Computed values

trigonal SbAsTe₃ in #164 | optB86b-vdW | formation enthalpy: -0.05 eV atom⁻¹
Sb2OSe2 in C2 | vdW-DF-cx | formation enthalpy: -0.46 eV atom⁻¹
cubic intermetallic CaYCdIn in #216 | DFT-PBEsol | formation enthalpy: -0.47 eV atom⁻¹
rhombohedral La₂GeI₂ in #166 | HSE06+D3 | formation enthalpy: -1.46 eV atom⁻¹
tetragonal Ti₂Cs₂GeO₇ in #113 | r²SCAN+rVV10 | formation enthalpy: -2.66 eV atom⁻¹
rhombohedral intermetallic NaRa₂Pt₂ in #166 | DFT-r2SCAN | formation enthalpy: -0.41 eV atom⁻¹
hexagonal lutetium zinc silicide (LuZnSi) in #187 | DFT-r2SCAN | formation enthalpy: -0.62 eV atom⁻¹
orthorhombic boron trioxide (B₂O₃) in #44 | DFT-r2SCAN | formation enthalpy: -2.48 eV atom⁻¹ [lab value: B2O3 (hexagonal, P3121): formation enthalpy -1272 kJ/mol, or -2.637 eV/atom]
tetragonal rhodium uranium oxide (Rh₂UO₆) in #136 | DFT-r2SCAN | formation enthalpy: -1.99 eV atom⁻¹
hexagonal intermetallic Th₂In in #194 | DFT-r2SCAN | formation enthalpy: -0.23 eV atom⁻¹
monoclinic SnCaSb₂Br₄ in #11 | r²SCAN+rVV10 | formation enthalpy: -1.13 eV atom⁻¹
Ce3Y2O9 in C2, no spin | DFT-r2SCAN | formation enthalpy: -3.74 eV atom⁻¹
rhombohedral GST124 (GeSb₂Te₄) in #160 | optB86b-vdW | formation enthalpy: -0.10 eV atom⁻¹ [lab value: GeSb2Te4 (phase not stated): formation enthalpy -92 kJ/mol]
Y2B3C2 in Cmmm | DFT-r2SCAN | formation enthalpy: -0.60 eV atom⁻¹
cubic intermetallic PdPtAl₂ in #225 | DFT-r2SCAN | formation enthalpy: -0.97 eV atom⁻¹
trigonal SnSrTeO₆ in #149 | DFT-HSE06 | formation enthalpy: -1.81 eV atom⁻¹